Calculations on Sc4Pb2GeO12 (space group P-1) (non-spin-polarized) with r2SCAN meta-GGA yield a density of 6.46 g/cm³.